The antimony vacancy in Ga2AlSb3 in I-4m2 (2c position, (x, y, z) = (0, 0.5, 0.25)) was studied in DD-RSH-CAM (remark: further charges may be stable), where its transition level above valence band (+1/-1) equals 0.41 eV and its transition level below conduction band (+1/-1) equals 0.86 eV.